DFT results

| formula | space group | theory | mean atomic volume [A^3/atom] |
|---|---|---|---|
| tetragonal Bi2Ga3CuTe2 | P-4m2 | PET-MAD-S 1.6 (machine-learned potential) | 30 |